Simulation summary

intermetallic CoCu$_{3}$Al(110) slab in #107, 7.5-Å-thick slab | hybrid DFT (HSE06) | theoretical E$_{g}$: 0.00 eV